Calculated properties

At the r2SCAN+rVV10 level, orthorhombic BaPd(010) deposited on tetragonal CoPt(101) shows a work of separation of 1.79 J m-2, a shortest interatomic distance across the interface of 2.78 Å and a contact potential of -2.95 eV.

According to r2SCAN+rVV10, Pnma ZrGe(010) on Pm-3m FeRh(110) has a work of separation of 3.26 J m-2, a shortest interatomic distance across the interface of 2.51 Å and a contact potential of -1.31 eV.

At the r2SCAN+rVV10 level, tetragonal CuAl2(110) deposited on tetragonal NiF2(101) (remark: this method failed a lab check: work of separation) shows a work of separation of 1.13 J m-2.

At the r2SCAN+rVV10 level, cubic ZrMo2(100) deposited on tetragonal WO3(001) (remark: this method failed a lab check: work of separation) shows a work of separation of 3.31 J m-2.